Calculated properties

r2SCAN on r2SCAN+rVV10 geometries predicts that the adsorbed product of the step O-SiH(NMe2)2* → O-SiH2(NMe2)* + MeN=CH2 (earlier: SiH(NMe2)3 binds at O-H and loses NMe2 as HNMe2) on SiO₂(101) (α-cristobalite, single SiOH: 4.9 nm⁻²) (adsorption density 0.61 nm⁻²) (remark: the product may have lower forms) has a shift of the vacuum level by the adsorbate (relative to the adsorbate-free surface) of -0.49 eV.
r2SCAN on r2SCAN+rVV10 geometries predicts that the adsorbed product of the step Si-H* + Hf(NMe2)4 → Si-Hf(NMe2)3* + HNMe2 on hydrogen-terminated 4H-SiC(0001) with a single Si–H bond on every outermost Si atom (adsorption density 1.02 nm⁻²) (remark: the product may have lower forms) has a shift of the vacuum level by the adsorbate (relative to the adsorbate-free surface) of -1.08 eV.
r2SCAN on r2SCAN+rVV10 geometries gives reacted HCl (split into Cl (on Al) and H (on O)) on bare a-Al₂O₃ surface (adsorption density 0.90 nm⁻²) (remark: one small patch, and a learned potential made the glass; other products may be lower) a shift of the vacuum level by the adsorbate (relative to the adsorbate-free surface) of 0.19 eV.
r2SCAN on r2SCAN+rVV10 geometries predicts that the adsorbed product of the step N-H* + MgCp2 → N-Mg(C5H5)* + CpH on (0001) face of beta-Si₃N₄ bearing 6.0 NH₂ and 6.0 NH species per square nanometre (adsorption density 0.67 nm⁻²) (remark: the product may have lower forms) has a shift of the vacuum level by the adsorbate (relative to the adsorbate-free surface) of 0.76 eV.
r2SCAN on r2SCAN+rVV10 geometries predicts that intact adsorbed acetone on hydroxylated monoclinic HfO2(-111), with 2.3 terminal OH and 2.3 bridging OH per nm² (coverage 0.76 per nm²) (remark: a bond of the surface opens) has a shift of the vacuum level by the adsorbate (relative to the adsorbate-free surface) of -0.50 eV.
r2SCAN on r2SCAN+rVV10 geometries gives reacted SF6 (split into F4S (with no bond to the surface) and 2 × F (on Si)) on Si(100)-(2×1), with one H on each dimer atom (coverage 0.85 per nm²) (remark: other products may be lower) a shift of the vacuum level by the adsorbate (relative to the adsorbate-free surface) of 0.37 eV.
r2SCAN on r2SCAN+rVV10 geometries gives reacted HCl (split into Cl (on Zr) and H (on O)) on bare m-ZrO₂(1̄11) surface (adsorption density 0.75 nm⁻²) (remark: other products may be lower) a shift of the vacuum level by the adsorbate (relative to the adsorbate-free surface) of 0.11 eV.
r2SCAN on r2SCAN+rVV10 geometries predicts that the adsorbed product of the step O-H* + HfCl4 → O-HfCl3* + HCl on GaN(0001) slab with a mixed top termination of 75% Ga–OH and 25% Ga–H₂O (adsorption density 0.95 nm⁻²) (remark: the slab has an unscreened polarization field; the surface is metastable, as it has a lower form; the product may have lower forms) has a shift of the vacuum level by the adsorbate (relative to the adsorbate-free surface) of 1.32 eV.
r2SCAN on r2SCAN+rVV10 geometries gives intact adsorbed aniline on bare amorphous InGaZnO4 (coverage 0.86 per nm²) (remark: one small patch, and a learned potential made the glass) a shift of the vacuum level by the adsorbate (relative to the adsorbate-free surface) of -1.03 eV.